Calculated properties

SnMg<sub>4</sub>GeO<sub>8</sub> (F-43m); DFT-r2SCAN; enthalpy of formation -2.6 eV/atom
Y3Sc2AlN6 (Cmmm); DFT-r2SCAN; enthalpy of formation -1.8 eV/atom
AuK<sub>2</sub>Cs<sub>3</sub>Sb<sub>2</sub> (R-3m); r2SCAN+D4; enthalpy of formation -0.6 eV/atom
Hg<sub>7</sub>Se<sub>4</sub>Te<sub>3</sub> (R3m); DFT (LDA) (remark: doubtful: it includes the strain energy of another functional's geometry); enthalpy of formation -0.1 eV/atom